| Formula | Symmetry | Theory | Result |
|---|---|---|---|
| sodium strontium silicide NaSr$_{3}$Si$_{4}$ | Pmm2, no. 25 | r2SCAN | energy width ΔE of the transparent range above the lowest plasmon resonance 0.00 eV; energy width of the hyperbolic regime 0.21 eV; C*$_{ab}$ 3; CIELAB lightness 68; a* (CIE 1976 L*a*b*) -3; CIELAB b* 1 |
| copper aluminum tin sulfide Cu$_{13}$Al$_{2}$SnS$_{16}$ | I$\bar{4}$2m, no. 121 | r2SCAN | energy width ΔE of the transparent range above the lowest plasmon resonance 0.00 eV; energy width of the hyperbolic regime 0.00 eV; C*$_{ab}$ 16; CIELAB lightness 36; a* (CIE 1976 L*a*b*) 15; CIELAB b* -2 |
| strontium iron titanium oxide Sr$_{2}$FeTiO$_{6}$ | Fm$\bar{3}$m, no. 225 | r2SCAN | energy width ΔE of the transparent range above the lowest plasmon resonance 0.47 eV; C*$_{ab}$ 14; CIELAB lightness 53; a* (CIE 1976 L*a*b*) -2; CIELAB b* -14; smallest eigenvalue of the plasma frequency tensor 2.63 eV |
| Sr$_{2}$Te$_{5}$F$_{2}$ | Cmcm, no. 63 | r2SCAN | energy width ΔE of the transparent range above the lowest plasmon resonance 0.00 eV; energy width of the hyperbolic regime 3.44 eV; C*$_{ab}$ 1; CIELAB lightness 86; a* (CIE 1976 L*a*b*) 0.00; CIELAB b* 1 |
| Bi4Sc2In6Ga4O21 | Cm | r2SCAN | energy width ΔE of the transparent range above the lowest plasmon resonance 0.20 eV; energy width of the hyperbolic regime 0.91 eV; C*$_{ab}$ 17; CIELAB lightness 46; a* (CIE 1976 L*a*b*) -14; CIELAB b* -9 |
| cubic perovskite BaMoO$_{3}$ | - | r2SCAN | energy width ΔE of the transparent range above the lowest plasmon resonance 1.29 eV; C*$_{ab}$ 72; CIELAB lightness 75; a* (CIE 1976 L*a*b*) -2; CIELAB b* 72; smallest eigenvalue of the plasma frequency tensor 1.80 eV |
| Zn4Sb3Te | I-42m | r2SCAN+rVV10 | energy width ΔE of the transparent range above the lowest plasmon resonance 0.00 eV; energy width of the hyperbolic regime 0.00 eV; C*$_{ab}$ 49; CIELAB lightness 66; a* (CIE 1976 L*a*b*) 21; CIELAB b* 44 |
| Ti$_{7}$O$_{8}$N$_{3}$ | C2/m, no. 12 | r2SCAN | energy width ΔE of the transparent range above the lowest plasmon resonance 0.00 eV; energy width of the hyperbolic regime 0.32 eV; C*$_{ab}$ 12; CIELAB lightness 43; a* (CIE 1976 L*a*b*) 7; CIELAB b* -10 |
| lithium magnesium copper germanide Li$_{5}$Mg$_{2}$Cu$_{4}$Ge$_{4}$ | F$\bar{4}$3m, no. 216 | r2SCAN+rVV10 | energy width ΔE of the transparent range above the lowest plasmon resonance 0.00 eV; energy width of the hyperbolic regime 0.00 eV; C*$_{ab}$ 41; CIELAB lightness 47; a* (CIE 1976 L*a*b*) 27; CIELAB b* -31 |
| titanium nitride Ti$_{7}$N$_{8}$ | Fm$\bar{3}$m, no. 225 | r2SCAN | energy width ΔE of the transparent range above the lowest plasmon resonance 0.00 eV; energy width of the hyperbolic regime 0.00 eV; C*$_{ab}$ 9; CIELAB lightness 62; a* (CIE 1976 L*a*b*) -2; CIELAB b* -9 |
| 3R-Ta$_{2}$CS$_{2}$ | - | r2SCAN | energy width ΔE of the transparent range above the lowest plasmon resonance 0.00 eV; energy width of the hyperbolic regime 1.13 eV; C*$_{ab}$ 8; CIELAB lightness 60; a* (CIE 1976 L*a*b*) -2; CIELAB b* -8 |
| Mg4Hf11N16 | I4/mmm | r2SCAN | energy width ΔE of the transparent range above the lowest plasmon resonance 0.32 eV; energy width of the hyperbolic regime 0.23 eV; C*$_{ab}$ 11; CIELAB lightness 41; a* (CIE 1976 L*a*b*) 7; CIELAB b* -9 |
| strontium lanthanum carbide SrLaC$_{4}$ | I4$_{1}$/amd, no. 141 | r2SCAN | energy width ΔE of the transparent range above the lowest plasmon resonance 0.64 eV; energy width of the hyperbolic regime 0.17 eV; C*$_{ab}$ 40; CIELAB lightness 42; a* (CIE 1976 L*a*b*) 37; CIELAB b* 14 |
| potassium tin sulfide KSnS$_{2}$ | R$\bar{3}$m, no. 166 | r2SCAN | energy width ΔE of the transparent range above the lowest plasmon resonance 1.16 eV; energy width of the hyperbolic regime 0.79 eV; C*$_{ab}$ 7; CIELAB lightness 55; a* (CIE 1976 L*a*b*) -3; CIELAB b* -7 |
| Mg$_{2}$PdAgGeSb | I2$_{1}$2$_{1}$2$_{1}$, no. 24 | r2SCAN+rVV10 | energy width ΔE of the transparent range above the lowest plasmon resonance 0.00 eV; energy width of the hyperbolic regime 0.00 eV; C*$_{ab}$ 47; CIELAB lightness 55; a* (CIE 1976 L*a*b*) 44; CIELAB b* -15 |
| rubidium sodium magnesium antimonide RbNaMgSb | P4/nmm, no. 129 | r2SCAN | energy width ΔE of the transparent range above the lowest plasmon resonance 0.44 eV; energy width of the hyperbolic regime 0.68 eV; C*$_{ab}$ 22; CIELAB lightness 54; a* (CIE 1976 L*a*b*) 22; CIELAB b* -1 |